Ag2Cd7S8 in I-4m2, (100) surface by r2SCAN+rVV10 -> γ_surf 0.54 J m⁻²
orthorhombic dicopper sulfide (Cu₂S) in Cmcm by r2SCAN -> total magnetic moment per atom 0.00 μB per atom
tetragonal Ga₂Ir₅Hf (001) surface in I4/mmm, sites: 2 by the study of adsorption in the RPA (on RPBE's orbitals and structures) -> RPA energy of atop CO relative to its most stable non-atop site -0.38 eV
trigonal CrGaMn₂S₄ in P3̄m1 by r2SCAN -> bulk modulus 56 GPa
Tl2HfO3 in Pnma by r2SCAN+rVV10 -> rigidity modulus 15 GPa, Young's modulus of elasticity 38 GPa
TiSi2-type titanium digermanide (311) surface, slab: large by the study of adsorption in BEEF-vdW (on RPBE's structures) -> BEEF-vdW ensemble uncertainty in the H adsorption energy 0.05 eV, BEEF-vdW ensemble uncertainty in the N adsorption energy 0.23 eV, Bayesian error estimate (BEEF-vdW) for the difference in hydrogen and nitrogen adsorption energies 0.23 eV
tetragonal Pt₈Ni₈B in I4/mmm by r2SCAN -> bulk modulus 224 GPa
trigonal Mg₃LaKSb₄O₁₅ in P3̄ by r2SCAN -> total magnetic moment per atom 0.00 μB per atom
Ti2P3 in R-3m, (10-14) surface by r2SCAN -> electron work function 4.53 eV
monoclinic Cs₃GeTe₃ in C2/c by HSE06 -> calculated Eg (direct) 1.94 eV, calculated Eg^SOC 1.80 eV
orthorhombic Be₂V₃Si (001) surface in Cmcm by r2SCAN -> γ_surf 2.85 J m⁻²
rhombohedral TiSi₂N₄ (112̄0) surface in R3̄ by r2SCAN -> γ_surf 1.91 J m⁻²